Computed values

## CsTa3S6 (space group P63/mcm)
DFT (r2SCAN) results
mean atomic volume: 26.2 A^3/atom

## SbB3S6 (space group P-1)
r2SCAN+rVV10 results
mean atomic volume: 23.3 A^3/atom